DFT results

* an isolated pair of neutral O and K atoms, lowest electronic state found, spin-unrestricted: scalar-relativistic r²SCAN expectation value of S² (1.4 Å apart) 0.75, expectation value of S² (1.5 Å apart) 0.75, expectation value of S² (1.6 Å apart) 0.75, expectation value of S² (1.8 Å apart) 0.76
* an isolated pair of neutral He and Ba atoms, lowest electronic state found, spin-unrestricted: scalar-relativistic r²SCAN expectation value of S² (0.8 Å apart) 2.01, expectation value of S² (0.9 Å apart) 2.01, expectation value of S² (1 Å apart) 2.01, expectation value of S² (1.1 Å apart) 2.00, expectation value of S² (1.2 Å apart) 0.00, expectation value of S² (1.3 Å apart) 0.00